Relaxed structures from a DFT study of SiI2CH2CHCH2 adsorbed on Co/Si-terminated CoSi2(110)

They can include metastable forms and reference structures, such as a clean host or a free molecule. Learned potentials proposed many of the starting structures, and made any amorphous part.

A slab (C3Co30H5I2Si61), relaxed in rev-vdW-DF2 with the first 54 atoms held:
101
Lattice="11.3475 0 0 -3.7825 10.6985 0 0 0 25" pbc="T T F"
Co 0 0 6
Si 6.935 0.446 6
Si 9.456 1.337 6
Co 5.043 1.783 6
Si 0.63 2.229 6
Si 3.152 3.12 6
Co -1.261 3.566 6
Si 5.674 4.012 6
Si 8.195 4.904 6
Co 3.783 5.349 6
Si -0.63 5.795 6
Si 1.891 6.687 6
Co -2.522 7.132 6
Si 4.413 7.578 6
Si 6.935 8.47 6
Co 2.522 8.915 6
Si -1.891 9.361 6
Si 0.63 10.253 6
Si 1.261 0.446 7.891
Co 8.195 0.892 7.891
Si 3.783 1.337 7.891
Si 6.304 2.229 7.891
Co 1.891 2.675 7.891
Si 8.826 3.12 7.891
Si 0 4.012 7.891
Co 6.935 4.458 7.891
Si 2.522 4.904 7.891
Si 5.043 5.795 7.891
Co 0.63 6.241 7.891
Si 7.565 6.687 7.891
Si -1.261 7.578 7.891
Co 5.674 8.024 7.891
Si 1.261 8.47 7.891
Si 3.782 9.361 7.891
Co -0.63 9.807 7.891
Si 6.304 10.253 7.891
Co 0 0 9.783
Si 6.935 0.446 9.783
Si 9.456 1.337 9.783
Co 5.043 1.783 9.783
Si 0.63 2.229 9.783
Si 3.152 3.12 9.783
Co -1.261 3.566 9.783
Si 5.674 4.012 9.783
Si 8.195 4.904 9.783
Co 3.783 5.349 9.783
Si -0.63 5.795 9.783
Si 1.891 6.687 9.783
Co -2.522 7.132 9.783
Si 4.413 7.578 9.783
Si 6.935 8.47 9.783
Co 2.522 8.915 9.783
Si -1.891 9.361 9.783
Si 0.63 10.253 9.783
Co 8.155 0.9 11.626
Co 1.87 2.647 11.606
Co 6.95 4.474 11.603
Co 0.637 6.228 11.639
Si 3.801 9.375 11.647
Si 6.259 10.28 11.626
Si 1.25 0.436 11.698
Si 3.775 1.343 11.713
Si 6.301 2.26 11.677
Si 8.848 3.115 11.671
Si -0.015 4.003 11.685
Si 2.528 4.874 11.692
Si 5.053 5.757 11.68
Si 7.588 6.68 11.665
Si -1.28 7.564 11.749
Co 5.693 8.007 11.738
Si 1.266 8.45 11.7
Co -0.619 9.797 11.783
Co 11.252 0.052 13.527
Si 9.365 1.345 13.548
Co 5.032 2.017 13.523
Si 8.221 4.784 13.518
Si -0.609 5.791 13.534
Si 1.931 6.642 13.543
Si 4.334 7.428 13.485
Si 7.023 8.584 13.477
Co 2.619 8.899 13.484
Si 0.794 10.356 13.526
Si 6.914 0.53 13.586
Si 0.676 2.285 13.587
Si 2.969 3.059 13.58
Co -1.248 3.539 13.554
Si 5.899 4.107 13.635
Co 3.849 5.187 13.561
Co 8.753 7.017 13.587
Si -1.949 9.358 13.632
C 0.137 10.353 15.325
C -1.174 9.573 15.449
Si 0.401 0.581 15.544
H 3.764 0.714 15.602
H -0.951 8.532 15.739
I 7.24 7.082 15.765
H 0.92 9.962 15.997
C -2.12 10.222 16.47
H -2.747 9.466 16.98
I 10.592 2.07 17.168
H 2.205 0.077 17.252

A slab (C3Co30H5I2Si61), relaxed in rev-vdW-DF2 with the first 54 atoms held:
101
Lattice="11.3475 0 0 -3.7825 10.6985 0 0 0 25" pbc="T T F"
Co 0 0 6
Si 6.935 0.446 6
Si 9.456 1.337 6
Co 5.043 1.783 6
Si 0.63 2.229 6
Si 3.152 3.12 6
Co -1.261 3.566 6
Si 5.674 4.012 6
Si 8.195 4.904 6
Co 3.783 5.349 6
Si -0.63 5.795 6
Si 1.891 6.687 6
Co -2.522 7.132 6
Si 4.413 7.578 6
Si 6.935 8.47 6
Co 2.522 8.915 6
Si -1.891 9.361 6
Si 0.63 10.253 6
Si 1.261 0.446 7.891
Co 8.195 0.892 7.891
Si 3.783 1.337 7.891
Si 6.304 2.229 7.891
Co 1.891 2.675 7.891
Si 8.826 3.12 7.891
Si 0 4.012 7.891
Co 6.935 4.458 7.891
Si 2.522 4.904 7.891
Si 5.043 5.795 7.891
Co 0.63 6.241 7.891
Si 7.565 6.687 7.891
Si -1.261 7.578 7.891
Co 5.674 8.024 7.891
Si 1.261 8.47 7.891
Si 3.782 9.361 7.891
Co -0.63 9.807 7.891
Si 6.304 10.253 7.891
Co 0 0 9.783
Si 6.935 0.446 9.783
Si 9.456 1.337 9.783
Co 5.043 1.783 9.783
Si 0.63 2.229 9.783
Si 3.152 3.12 9.783
Co -1.261 3.566 9.783
Si 5.674 4.012 9.783
Si 8.195 4.904 9.783
Co 3.783 5.349 9.783
Si -0.63 5.795 9.783
Si 1.891 6.687 9.783
Co -2.522 7.132 9.783
Si 4.413 7.578 9.783
Si 6.935 8.47 9.783
Co 2.522 8.915 9.783
Si -1.891 9.361 9.783
Si 0.63 10.253 9.783
Si 1.273 0.448 11.649
Co 1.869 2.681 11.588
Co 6.951 4.477 11.576
Co 0.655 6.223 11.639
Si 1.238 8.446 11.644
Co -0.624 9.814 11.638
Co 8.167 0.907 11.713
Si 3.758 1.365 11.686
Si 6.277 2.269 11.696
Si 8.834 3.171 11.706
Si -0.046 4.01 11.733
Si 2.515 4.871 11.664
Si 5.044 5.773 11.722
Si 7.575 6.705 11.72
Si -1.233 7.57 11.655
Si 3.763 9.357 11.714
Si 6.3 10.207 11.663
Co 5.643 8.007 11.797
Si 9.578 1.36 13.354
Co 0.028 0.085 13.52
Si 6.738 0.437 13.483
Si 0.645 2.281 13.533
Si 8.155 4.939 13.539
Co 3.78 5.032 13.509
Co -2.418 7.121 13.509
Co 2.406 8.891 13.497
Si -1.926 9.358 13.525
Co 4.941 1.941 13.565
Si 5.884 4.054 13.575
Si -0.536 5.801 13.573
Si 1.934 6.551 13.6
Si 4.264 7.414 13.588
Si 0.579 10.341 13.565
Si 2.885 2.965 13.699
Co 10.047 3.571 13.668
Si 6.997 8.537 13.654
C 5.061 7.292 15.343
H 5.391 6.248 15.469
C 6.245 8.257 15.46
Si 10.886 0.193 15.654
H 4.869 9.919 15.725
H 7.068 7.793 16.034
I 9.563 2.589 16.114
H 4.287 7.486 16.105
C 5.836 9.576 16.142
H 5.714 9.443 17.23
I 1.315 0.249 17.413

A slab (C3Co30H5I2Si61), relaxed in rev-vdW-DF2 with the first 54 atoms held:
101
Lattice="11.3475 0 0 -3.7825 10.6985 0 0 0 25" pbc="T T F"
Co 0 0 6
Si 6.935 0.446 6
Si 9.456 1.337 6
Co 5.043 1.783 6
Si 0.63 2.229 6
Si 3.152 3.12 6
Co -1.261 3.566 6
Si 5.674 4.012 6
Si 8.195 4.904 6
Co 3.783 5.349 6
Si -0.63 5.795 6
Si 1.891 6.687 6
Co -2.522 7.132 6
Si 4.413 7.578 6
Si 6.935 8.47 6
Co 2.522 8.915 6
Si -1.891 9.361 6
Si 0.63 10.253 6
Si 1.261 0.446 7.891
Co 8.195 0.892 7.891
Si 3.783 1.337 7.891
Si 6.304 2.229 7.891
Co 1.891 2.675 7.891
Si 8.826 3.12 7.891
Si 0 4.012 7.891
Co 6.935 4.458 7.891
Si 2.522 4.904 7.891
Si 5.043 5.795 7.891
Co 0.63 6.241 7.891
Si 7.565 6.687 7.891
Si -1.261 7.578 7.891
Co 5.674 8.024 7.891
Si 1.261 8.47 7.891
Si 3.782 9.361 7.891
Co -0.63 9.807 7.891
Si 6.304 10.253 7.891
Co 0 0 9.783
Si 6.935 0.446 9.783
Si 9.456 1.337 9.783
Co 5.043 1.783 9.783
Si 0.63 2.229 9.783
Si 3.152 3.12 9.783
Co -1.261 3.566 9.783
Si 5.674 4.012 9.783
Si 8.195 4.904 9.783
Co 3.783 5.349 9.783
Si -0.63 5.795 9.783
Si 1.891 6.687 9.783
Co -2.522 7.132 9.783
Si 4.413 7.578 9.783
Si 6.935 8.47 9.783
Co 2.522 8.915 9.783
Si -1.891 9.361 9.783
Si 0.63 10.253 9.783
Co 8.173 0.878 11.627
Si 6.34 2.244 11.613
Co 6.91 4.463 11.623
Co 0.616 6.231 11.584
Co 5.699 8.026 11.597
Si 1.282 0.441 11.693
Si 3.811 1.326 11.723
Si 8.801 3.116 11.665
Si -0.026 4.018 11.69
Si 2.511 4.952 11.687
Si 5.039 5.825 11.682
Si 7.561 6.677 11.66
Si -1.266 7.586 11.71
Si 1.274 8.436 11.724
Si 3.816 9.343 11.684
Si 6.298 10.255 11.671
Co 1.913 2.693 11.761
Co -0.6 9.811 11.767
Si 3.351 3.283 13.433
Co 5.198 1.889 13.464
Si 0.492 2.204 13.466
Co 9.994 3.571 13.532
Si -0.62 5.78 13.518
Co 8.779 7.022 13.495
Co 2.69 8.684 13.535
Co 11.291 0.024 13.553
Si 6.995 0.32 13.607
Si 9.375 1.337 13.563
Si 5.663 4.179 13.624
Si 8.065 4.846 13.597
Co 3.741 5.58 13.557
Si 1.676 6.611 13.608
Si 6.97 8.463 13.562
Si -1.971 9.322 13.581
Si 0.853 10.257 13.556
Si 4.73 7.662 13.684
C 0.07 10.222 15.304
C -1.145 9.295 15.364
H 3.552 0.567 15.515
H -0.795 8.257 15.507
Si 0.329 0.177 15.711
H 0.84 9.953 16.048
I 1.472 2.647 16.16
C -2.174 9.665 16.438
H -2.786 8.786 16.712
I 9.809 0.318 17.371
H -1.71 10.045 17.363

A slab (C3Co30H5I2Si61), relaxed in rev-vdW-DF2 with the first 54 atoms held:
101
Lattice="11.3475 0 0 -3.7825 10.6985 0 0 0 25" pbc="T T F"
Co 0 0 6
Si 6.935 0.446 6
Si 9.456 1.337 6
Co 5.043 1.783 6
Si 0.63 2.229 6
Si 3.152 3.12 6
Co -1.261 3.566 6
Si 5.674 4.012 6
Si 8.195 4.904 6
Co 3.783 5.349 6
Si -0.63 5.795 6
Si 1.891 6.687 6
Co -2.522 7.132 6
Si 4.413 7.578 6
Si 6.935 8.47 6
Co 2.522 8.915 6
Si -1.891 9.361 6
Si 0.63 10.253 6
Si 1.261 0.446 7.891
Co 8.195 0.892 7.891
Si 3.783 1.337 7.891
Si 6.304 2.229 7.891
Co 1.891 2.675 7.891
Si 8.826 3.12 7.891
Si 0 4.012 7.891
Co 6.935 4.458 7.891
Si 2.522 4.904 7.891
Si 5.043 5.795 7.891
Co 0.63 6.241 7.891
Si 7.565 6.687 7.891
Si -1.261 7.578 7.891
Co 5.674 8.024 7.891
Si 1.261 8.47 7.891
Si 3.782 9.361 7.891
Co -0.63 9.807 7.891
Si 6.304 10.253 7.891
Co 0 0 9.783
Si 6.935 0.446 9.783
Si 9.456 1.337 9.783
Co 5.043 1.783 9.783
Si 0.63 2.229 9.783
Si 3.152 3.12 9.783
Co -1.261 3.566 9.783
Si 5.674 4.012 9.783
Si 8.195 4.904 9.783
Co 3.783 5.349 9.783
Si -0.63 5.795 9.783
Si 1.891 6.687 9.783
Co -2.522 7.132 9.783
Si 4.413 7.578 9.783
Si 6.935 8.47 9.783
Co 2.522 8.915 9.783
Si -1.891 9.361 9.783
Si 0.63 10.253 9.783
Si 1.302 0.44 11.648
Si 3.74 1.331 11.614
Co 1.886 2.691 11.63
Co 0.609 6.236 11.587
Co 5.685 8.034 11.583
Co -0.593 9.805 11.623
Si 6.294 2.208 11.721
Si 8.815 3.097 11.696
Si -0.007 4.013 11.675
Si 2.493 4.923 11.691
Si 5.02 5.841 11.69
Si 7.567 6.711 11.684
Si -1.256 7.59 11.672
Si 1.262 8.438 11.675
Si 3.795 9.333 11.714
Si 6.327 10.264 11.725
Co 8.178 0.872 11.764
Co 6.917 4.462 11.764
Si 5.412 4.008 13.426
Co 4.859 1.772 13.461
Si 0.641 2.197 13.546
Si 8.313 4.971 13.489
Co -2.504 7.222 13.527
Si 6.899 8.449 13.527
Co 2.552 8.64 13.523
Co -3.595 10.62 13.511
Si 6.772 0.32 13.554
Si 9.573 1.325 13.58
Si 3.042 3.235 13.614
Co -1.232 3.59 13.556
Co 3.668 5.541 13.558
Si -0.637 5.835 13.568
Si 4.62 7.654 13.615
Si -1.661 9.398 13.639
Si 0.689 10.121 13.611
Si 1.607 6.569 13.671
C 7.406 0.776 15.301
C 8.934 0.782 15.358
H 7.01 1.788 15.508
H 5.509 10.446 15.501
Si 9.753 3.454 15.72
H 6.961 0.097 16.048
I 7.337 4.688 16.189
C 9.515 1.704 16.436
H 10.542 1.394 16.704
H 8.921 1.704 17.363
I -0.19 4.703 17.37

A slab (C3Co30H5I2Si61), relaxed in rev-vdW-DF2 with the first 54 atoms held:
101
Lattice="11.3475 0 0 -3.7825 10.6985 0 0 0 25" pbc="T T F"
Co 0 0 6
Si 6.935 0.446 6
Si 9.456 1.337 6
Co 5.043 1.783 6
Si 0.63 2.229 6
Si 3.152 3.12 6
Co -1.261 3.566 6
Si 5.674 4.012 6
Si 8.195 4.904 6
Co 3.783 5.349 6
Si -0.63 5.795 6
Si 1.891 6.687 6
Co -2.522 7.132 6
Si 4.413 7.578 6
Si 6.935 8.47 6
Co 2.522 8.915 6
Si -1.891 9.361 6
Si 0.63 10.253 6
Si 1.261 0.446 7.891
Co 8.195 0.892 7.891
Si 3.783 1.337 7.891
Si 6.304 2.229 7.891
Co 1.891 2.675 7.891
Si 8.826 3.12 7.891
Si 0 4.012 7.891
Co 6.935 4.458 7.891
Si 2.522 4.904 7.891
Si 5.043 5.795 7.891
Co 0.63 6.241 7.891
Si 7.565 6.687 7.891
Si -1.261 7.578 7.891
Co 5.674 8.024 7.891
Si 1.261 8.47 7.891
Si 3.782 9.361 7.891
Co -0.63 9.807 7.891
Si 6.304 10.253 7.891
Co 0 0 9.783
Si 6.935 0.446 9.783
Si 9.456 1.337 9.783
Co 5.043 1.783 9.783
Si 0.63 2.229 9.783
Si 3.152 3.12 9.783
Co -1.261 3.566 9.783
Si 5.674 4.012 9.783
Si 8.195 4.904 9.783
Co 3.783 5.349 9.783
Si -0.63 5.795 9.783
Si 1.891 6.687 9.783
Co -2.522 7.132 9.783
Si 4.413 7.578 9.783
Si 6.935 8.47 9.783
Co 2.522 8.915 9.783
Si -1.891 9.361 9.783
Si 0.63 10.253 9.783
Co 8.232 0.89 11.625
Si 6.345 2.224 11.646
Si 8.784 3.114 11.613
Co 6.932 4.474 11.632
Co 5.654 8.019 11.587
Co -0.62 9.819 11.582
Si 1.273 0.418 11.715
Si 3.804 1.35 11.724
Si -0.012 3.99 11.722
Si 2.51 4.88 11.695
Si 5.038 5.797 11.673
Si 7.538 6.708 11.692
Si -1.284 7.626 11.69
Si 1.263 8.493 11.684
Si 3.787 9.371 11.673
Si 6.305 10.222 11.676
Co 1.872 2.655 11.763
Co 0.611 6.244 11.763
Si -0.894 5.792 13.426
Co 5.228 1.714 13.509
Co 9.898 3.555 13.462
Si 5.683 3.984 13.545
Si 2.008 6.748 13.487
Co 2.54 8.996 13.527
Si 0.603 10.236 13.524
Co 7.596 10.424 13.525
Si 7.153 0.478 13.634
Si 9.512 1.204 13.612
Si 0.465 2.104 13.554
Si 3.267 3.111 13.578
Si 8.086 5.022 13.616
Co 3.813 5.374 13.552
Co 8.713 7.328 13.559
Si 4.408 7.615 13.569
Si -1.681 9.44 13.615
Si 6.651 8.353 13.671
C 1.101 2.567 15.299
C 2.629 2.569 15.356
H 2.984 1.533 15.499
H 0.708 3.581 15.501
Si 3.456 5.239 15.716
H 0.654 1.892 16.05
I 1.051 6.489 16.188
C 3.212 3.49 16.433
H 4.239 3.179 16.7
H 2.616 3.491 17.361
I 4.871 6.481 17.365
